Simulation summary

Crystal & System & Functional & Remark & Average electron affinity (EA) of the top and bottom surfaces [eV] \\
\hline
a free-standing (-111) film of 5 cation layers cut from monoclinic (P21/c) ZrO2 & with 4 × (O replaced by NH) on each face per 44 Å² cell & r²SCAN+rVV10 & not checked against measurements; sensitive to the arrangement of H; the k-mesh can miss a band edge & 1.00 \\